At the r2SCAN with semicore states level, an O atom (bonded to 2 Ga and 1 Zn at 1.82 to 2.01 Å) in reduced-density amorphous InGaZnO4 (ρ = 5.24 g cm⁻³) (undefected host, quenched structure no. 6) (remark: such values missed their lab check; a learned potential made the glass) shows a ¹⁷O QCC (C_Q) of 4.26 MHz.